Calculated properties

compound	space group	method	result
Ac2MgGeO6	P4/mmm	r2SCAN	m*_DOS (electrons) 0.48 mₑ; NC (300 K) 8.4e+18 cm⁻³; CB1–CB2 separation 0.10 eV; hole effective mass mp* 1.1 mₑ; mh* (DOS) 2.6 mₑ; NV (300 K) 1.1e+20 cm⁻³
Ba2TiO3F	P4/nmm	r2SCAN+U	m*_DOS (electrons) 2.4 mₑ; NC (300 K) 9.1e+19 cm⁻³; CB1–CB2 separation within the CBM spin channel 0.00 eV; hole effective mass mp* 8.8 mₑ; mh* (DOS) 12 mₑ; NV (300 K) 1e+21 cm⁻³